Calculated properties

With r²SCAN, we obtain for Cs3Ag2PdF9 in P-3m1 a mean electron mass of 0.94 m_e. With r²SCAN, we obtain for cubic double perovskite Sr₂ZnWO₆ a mean electron mass of 1.80 m_e.